DFT results

GGA-PBEsol run on Pt3PdGeSi3 (Pm), -0.5% biaxial strain in the (100) plane finished: volume per atom = 15 Å3/atom
GGA-PBEsol run on monoclinic KRbY2Cd2As4 (Cm), biaxially strained by +3% in the (001) plane finished: volume per atom = 27 Å3/atom